First-principles data

crystal, space group, case, functional, remark, result
iPr-dad adsorbed on Co/Si-terminated CoSi(100) precovered with 15.4 Si per nm², -, "1.56 nm² cell, iPr-dad: 1,4-diisopropyl-1,4-diazabutadiene", rev-vdW-DF2, the surface itself rearranges; an adsorbed state may be short-lived; the layer is metastable, adsorbate net charge from Bader charge analysis -2.60 e; adsorbate-induced work function change -0.68 eV; highest harmonic vibrational frequency of the adsorbate 3015 cm⁻¹
La3InC, Pm-3m, r2SCAN-optimized geometry, DFT (PBEsol), -, "ρ₀ × λ, isotropic constant electron mean free path 25.6 ×10⁻¹⁶ Ω m²"
gaseous In(dmp), -, name: (3-dimethylaminopropyl)indium, ωB97M-V without VV10//ωB97X-D3(BJ), -, dipole moment μ 3.21 D
amorphous GaZnO_x (Ga/Zn = 2/1), -, "O atom (neighbours Ga at 1.80 Å (which has 3 O), Zn at 1.98 Å (5 O), Zn at 1.98 Å (5 O); 2.04 Å from the defect) at an O vacancy holding one H (charge 0; as H on metal; the missing O was bonded to 2 Ga and 1 Zn; nearest metals Ga at 1.6 Å, Ga at 1.8 Å, Zn at 2.1 Å, Ga at 3.2 Å and Ga at 3.3 Å)", DFT (r2SCAN), not checked against measurements; a learned potential made the glass; this form is never the stable one in HSE06, isotropic hyperfine interaction constant of the ¹⁷O nucleus -26.5 MHz; smallest-magnitude principal component of the oxygen-17 hyperfine interaction -12.5 MHz; intermediate-magnitude principal value of the ¹⁷O hyperfine tensor -12.6 MHz; largest-magnitude principal value of the ¹⁷O hyperfine tensor -54.5 MHz
"the aqueous cleavage of the Ga-O bond of Ga(OH)2(H2O)-OIn(OH)2(H2O) (a cluster model of an oxide of In, Ga, Zn or Sn, such as IGZO or ITO) by HCl", -, "3 further explicit waters, etchant at 1 mol/L, its parts already together, a path on which the metal first binds the new group", PBE0-D3(BJ)/SMD//B3LYP-D4, "this method missed its lab check; includes the metal's uptake of water; the metal may hold too few waters; forms with a further bridge, which can be much lower, were left out", "ΔG of the reactant complex vs. separated reactants (25 °C) -81.3 kJ mol⁻¹; free energy at 25 °C of the intermediate with the bond unbroken and a new non-aqua ligand on the metal centre, relative to the isolated reactants -77.2 kJ mol⁻¹; G(product complex) − G(separated reactants) at 25 °C -63.1 kJ mol⁻¹"
the reaction Cu(iPr-amd)* → Cu* + iPr-amd* on Al-terminated θ-CuAl2(001) precovered with 6.6 CH3 per nm², -, "1.83 nm² cell, iPr-amd: N,N'-diisopropylacetamidinate", optB88-vdW//rev-vdW-DF2, "the same calculation in rev-vdW-DF2 missed its lab check on clean surfaces' barriers; the surface itself rearranges; the layer rearranges into a higher form than its reference, and a lower one may exist", transition-state energy relative to the adsorbed reactant 1.25 eV; transition-state energy relative to the gas-phase reactant -2.25 eV; ΔE_TS relative to the clean surface (gas-phase reference for both) 1.61 eV
a free-standing (100) film of 3 cation layers cut from polar orthorhombic (Pca21) HfO2, -, "polar axis c, bare", HSE06 on r²SCAN+rVV10 geometries, not checked against measurements; it may have no barrier to the lower form; only metastable; the k-mesh can miss a band edge, ionisation energy (mean of both faces) 7.62 eV; χ (mean of both faces) 2.98 eV; calculated band gap E_g (counting any surface states) 4.65 eV
MoF6 adsorbed on the clean α-Al2O3(0001) surface, -, "non-dissociative adsorption, θ = 0.73 nm⁻²", RPA+rSE@PBEsol//r²SCAN+rVV10, "not checked against measurements; partly dissociated, with a bond stretched by over 18%; at best metastable, as a reacted form is lower in r2SCAN+rVV10; a bond of the surface opens", "E_slab+ads − E_slab − E_ads,free -2.02 eV"
"CH3NCH2* -> CH2NCH2* + H* on δ-Ni2Si(100) with Ni termination, in the b < a < c setting", -, -, rev-vdW-DF2, this method missed its lab check, transition-state energy relative to the adsorbed reactant 0.65 eV; transition-state energy relative to the gas-phase reactant -0.85 eV
amorphous InGaZnO4 of low density (5.53 g/cm³), -, "O atom (bonded to 4 In; 3.59 Å from the defect) at an O vacancy (charge 0; the missing O was bonded to 2 In and 1 Zn; nearest metals In at 1.6 Å, In at 1.9 Å, Zn at 3.4 Å, Zn at 3.4 Å and Zn at 3.5 Å)", HSE06 on r²SCAN geometries, such values missed their lab check; a learned potential made the glass, electric quadrupole coupling constant C_Q of the O-17 nucleus 2.22 MHz
normal-density amorphous SiO2 prepared by bond switching with a single Mg interstitial, -, "+2 charge state, Fermi level at the middle of the gap, averaged over supercells using the most stable site in each", DD-PBE0 on r²SCAN geometries, not checked against measurements; the glass is a bond-switching model, E_sol (ref. free Mg atom) -2.84 eV
exchange reaction HF + [SiF4(OH)(H2O)]⁻ ⇌ H2O + [SiF5(H2O)]⁻ in aq. solution, -, -, r²SCAN-D4/SMD//B3LYP-D4 with 12 explicit outer waters, "not checked against measurements, and ωB97M-V/SMD's mean absolute error on binding constants is 1.8 log units", log10 equilibrium constant (25 °C) 5.3
gas-phase reaction Si(NMe2)3(OMe) → Si(NMe2)2(OMe) + NMe2, -, -, a collision-limit estimate on ωB97M(2)//PBE0-D3(BJ), not checked against measurements, log10 of an upper bound on the high-pressure rate constant in s⁻¹ at 200 °C -26.2; log10 of an upper bound on the high-pressure rate constant in s⁻¹ at 300 °C -18.1; log10 of an upper bound on the high-pressure rate constant in s⁻¹ at 400 °C -12.4
amorphous InGaO_x (In/Ga = 3/1), -, "O atom (bonded to 3 In; 2.68 Å from the defect) at an O vacancy (charge 0; the missing O was bonded to 3 In and 1 Ga; nearest metals Ga at 1.6 Å, In at 1.9 Å, In at 2.4 Å, In at 2.5 Å and In at 3.7 Å)", DFT (r2SCAN), such values missed their lab check; a learned potential made the glass, electric quadrupole coupling constant C_Q of the O-17 nucleus 3.31 MHz; electric field gradient asymmetry parameter 0.84
the gas-phase reaction Ti(NHMe)4 → TiH(NHMe)3 + HN=CH2, -, -, CCSD(T)//ωB97M-V, not checked against measurements; the saddle lies below the separated products, one-step enthalpy of the transition state relative to the reactants at 298 K 180.4 kJ mol⁻¹
Hf(OEt)4 adsorbed on bare Co(0001), -, "non-dissociative adsorption, θ = 0.68 nm⁻²", vdW-DF2, "the same calculation in r2SCAN+rVV10 missed its lab check; counts from the monomer, though the vapour can be largely dimers", "E_slab+ads − E_slab − E_ads,free -1.14 eV"
reaction Ti(N(CH3)2)CpN* → TiCpN* + N(CH3)2* on N/Ti-terminated TiN(100), -, -, optB88-vdW//rev-vdW-DF2, this method puts whole depositions too far uphill, ΔE_rxn (species adsorbed separately) 1.35 eV
"Mo(100) surface carrying 7.6 adsorbed fluorine atoms per nm², with no termination before adsorption", -, 0.79 nm² supercell, r²SCAN+rVV10, from a provisional projection; r2SCAN+rVV10's magnetism here may be an artefact, "ICOHP(F-Mo), mean for added F bonded to 2 Mo -2.80 eV; ICOBI_avg (F–Mo) for added F with 2 F–Mo bonds 0.31"
the reaction SiClN(CH3)2* → N(CH3)2* + SiCl* on Si-terminated CoSi2(111), -, -, RPBE//rev-vdW-DF2, -, transition-state energy relative to the adsorbed reactant 0.33 eV
gas-phase reaction ZrCl3(NEt2) → ZrCl3(NHEt) + C2H4, -, -, transition-state theory on r²SCAN-D4//PBE0-D3(BJ), not checked against measurements, log10 of the HPL rate constant k∞ in s⁻¹ at 200 °C -17.8; log10 of the HPL rate constant k∞ in s⁻¹ at 300 °C -12.3; log10 of the HPL rate constant k∞ in s⁻¹ at 400 °C -8.3
TaNiAs, Pnma, "r²SCAN meta-GGA geometry, axes labelled c, a, b from longest to shortest", LAK + Boltzmann transport with a constant relaxation time, the same calculation in r2SCAN missed its lab check on Hall coefficients for a constant mean free path; a component's sign depends on the scattering that is assumed, ordinary low-field Hall coefficient R_H for B ∥ a at 295 K (negative for electrons) 10.7 ×10⁻¹⁰ m³/C; low-field Hall coefficient R_0 for H ∥ b at T = 295 K 52.4 ×10⁻¹⁰ m³/C; initial slope dρ_H/dB of the ordinary Hall resistivity at 295 K for B ∥ c (negative if electron-like) -0.418 ×10⁻¹⁰ m³/C; direction-averaged ordinary low-field Hall coefficient R_H at 295 K (negative for electrons) 20.9 ×10⁻¹⁰ m³/C
amorphous phase of In-Ga-Zn-O with 1:3:2 cation stoichiometry, -, "O atom (bonded to 1 In, 1 Ga and 1 Zn; 2.54 Å from the defect) at an O vacancy holding two H (charge +2; as one H on metal and a hydroxyl; the missing O was bonded to 2 In, 1 Ga and 1 Zn; nearest metals Ga at 1.7 Å, In at 2.2 Å, Zn at 2.6 Å, In at 2.7 Å and Ga at 3.7 Å)", HSE06 on r²SCAN geometries, such values missed their lab check; a learned potential made the glass, electric quadrupole coupling constant C_Q of the O-17 nucleus 5.21 MHz
gas-phase ion-pair formation e⁻ + Mg(SMe)2 → Mg(SMe)⁺ + SMe⁻ + e⁻, -, -, PBE0-D3(BJ)//ωB97X-D3(BJ), not checked against measurements, thermodynamic threshold (T = 0 K) 8.47 eV
D022 tantalum trialuminide, -, Strukturbericht D0_22, DFT (PBEsol), not checked against measurements, "specific Sharvin conductance, (001) plane 0.148 ×10¹⁵ S/m²; specific Sharvin conductance, (100) plane 0.128 ×10¹⁵ S/m²; specific Sharvin conductance, (110) plane 0.124 ×10¹⁵ S/m²; specific Sharvin conductance, (101) plane 0.137 ×10¹⁵ S/m²; specific Sharvin conductance, (111) plane 0.130 ×10¹⁵ S/m²; orientation-averaged ballistic conductance per unit area 0.140 ×10¹⁵ S/m²"
transition state for NH3 + Si(OH)(OSiH3)3 → H2O + Si(NH2)(OSiH3)3 in the gas phase, -, singlet path; second reactant: a molecular model of a lone silanol; surface modeled: silica, ωB97X-D3(BJ), -, breaking H–N bond length 1.04 angstrom; Mayer bond order (MBO) of the H–N bond being broken 0.88; breaking Si–O bond length 2.30 angstrom; Mayer bond order (MBO) of the Si–O bond being broken 0.26; d(H–O) of the forming bond 1.78 angstrom; Mayer bond index for the forming H-O bond 0.10
"OH/H-terminated Si(100)-(2×1) (one of each per dimer, all OH on the same side of the dimer row)", -, "MoO2Cl2 adsorbed, surface cell area 1.18 nm²", transition-state theory on optB88-vdW//r²SCAN+rVV10, not checked against measurements, Arrhenius E_des for intact molecular desorption at 250 °C 0.87 eV; log10 of the rate constant for non-dissociative desorption in s⁻¹ at 150 °C 7.7; log10 of the rate constant for non-dissociative desorption in s⁻¹ at 250 °C 9.7; log10 of the rate constant for non-dissociative desorption in s⁻¹ at 350 °C 11.0; log10 of the rate constant for non-dissociative desorption in s⁻¹ at 450 °C 12.0
transition state of the gas-phase ligand exchange MoH2Cp2 + SiH2I2 → MoHCp2I + SiH3I, -, singlet pathway, ωB97X-D3(BJ), -, breaking Mo–H bond length 2.21 angstrom; Mayer bond order (MBO) of the Mo–H bond being broken 0.19; breaking Si–I bond length 2.94 angstrom; Mayer bond order (MBO) of the Si–I bond being broken 0.46; d(Mo–I) of the forming bond 3.48 angstrom; Mayer bond index for the forming Mo-I bond 0.30
an O vacancy holding two H in amorphous In-Zn oxide (In:Zn = 1:2), -, mean over sites, HISS, a learned potential made the glass; not checked against measurements; a larger cell would probably lower r2SCAN's barrier at some sites, "min. single-hop barrier (2 metal-bound H → H2, charge 0) 1.51 eV; lowest single-hop energy barrier to rearrangement of two cation-bound H into one cation-bound H and an OH group at net charge 0 1.36 eV"
dissociation of adsorbed SiClI3 into adsorbed SiI3 and adsorbed Cl on the Si-terminated (021) surface of C49-TiSi2 (indexed with a < c < b), -, -, optB88-vdW//rev-vdW-DF2, not checked against measurements; the surface itself rearranges; an adsorbate has partly split, ΔE_rxn (species adsorbed separately) -1.40 eV
gas-phase DEA reaction FeF2(CO)3 + e⁻ → FeF(CO)3 + F⁻, -, -, B2GP-PLYP-D3(BJ)//ωB97X-D3(BJ), not checked against measurements; a ground state's spin is unsure; spin-contaminated, thermodynamic threshold (T = 0 K) 0.59 eV
"N2O/Si0.5Ge0.5(100) adsorption system, clean p(2×2) substrate with buckled dimers", -, "non-dissociative adsorption, θ = 0.82 nm⁻²", RPBE-D3//r²SCAN+rVV10, "the same calculation in r2SCAN+rVV10 missed its lab check; one random arrangement of the alloy; at best metastable, as a reacted form is lower in r2SCAN+rVV10", "E_slab+ads − E_slab − E_ads,free -0.07 eV"
TiRhSi, Pnma, "r²SCAN meta-GGA geometry, axes labelled c, a, b from longest to shortest", LAK + Boltzmann transport with a constant relaxation time, the same calculation in r2SCAN missed its lab check on Hall coefficients for a constant mean free path; a component's sign depends on the scattering that is assumed, ordinary low-field Hall coefficient R_H for B ∥ a at 295 K (negative for electrons) 0.216 ×10⁻¹⁰ m³/C; low-field Hall coefficient R_0 for H ∥ b at T = 295 K 2.73 ×10⁻¹⁰ m³/C; initial slope dρ_H/dB of the ordinary Hall resistivity at 295 K for B ∥ c (negative if electron-like) 1.09 ×10⁻¹⁰ m³/C; direction-averaged ordinary low-field Hall coefficient R_H at 295 K (negative for electrons) 1.34 ×10⁻¹⁰ m³/C